PBEsol gives the (001) surface plane of Li2Cu2TiS4 (space group I-42m) (film thickness 22.5 Å) a CBM depth below vacuum of 2.15 eV.
r2SCAN predicts that the (100) surface of Sr3V2O8 (space group C2) (4.4 Å film) has a CBM depth below vacuum of 1.50 eV.
LAK predicts that a neutral Sn-on-Se antisite (8-fold site) in a sheet of W2SnS4Se2 (calculated in a cell of 27 atoms) (remark: doubtful) has a CBM depth below vacuum of 4.91 eV.
r2SCAN predicts that the (001) surface of PaCl4 (space group I41/amd) (13.1 Å film) has a CBM depth below vacuum of 4.87 eV.
PBEsol gives the (110) surface plane of ordered Sr0.8Ca0.2O (space group I4/m) (film thickness 11.3 Å) a CBM depth below vacuum of 1.08 eV.
PBEsol+D3(BJ) predicts that the (11-20) surface of CsPbTlBr6 (space group P312) (11.3 Å film) has a CBM depth below vacuum of 4.77 eV.
PBEsol gives the (11-20) surface plane of MgTi3O6 (space group R-3) (film thickness 5.2 Å) a CBM depth below vacuum of 3.89 eV.
r2SCAN predicts that the (11-20) surface plane of HgZn3STe3 (space group P3m1) (film thickness 4.2 Å) has a CBM depth below vacuum of 3.12 eV.